Computed values

When GaInAl2N4 (C2/m) (+1.5% uniaxial strain along [001], other dimensions held) is calculated with r2SCAN, the calculated smallest direct gap is 2.764 eV. When AsS$_3$F (Pc) is calculated with PBEsol+D3(BJ), the calculated smallest direct gap is 1.606 eV. When ordered In$_{0.8}$Ga$_{0.2}$P$_{0.6}$As$_{0.4}$ (Imm2) is calculated with r²SCAN50, the calculated smallest direct gap is 3.074 eV and the median energy of the optical transitions is 6.888 eV. When WGaInO$_6$ (P$\bar{3}$1c) is calculated with SCAN, the calculated smallest direct gap is 3.157 eV. When Al$_3$ScBN$_5$ (R3m) is calculated with mBJ, the calculated smallest direct gap is 4.181 eV. We ran GW (G₀W₀@r²SCAN) on HgF (I4/mmm) (under 1.5 GPa pressure) and found that its calculated smallest direct gap is 4.113 eV. We ran v2-sregTM on ordered Mg$_{0.2}$Hg$_{0.2}$Zn$_{0.6}$Se (Imm2) and found that its calculated smallest direct gap is 1.074 eV. We ran evGW0@r²SCAN on AuCl3 (P21/c) and found that its calculated smallest direct gap is 4.151 eV.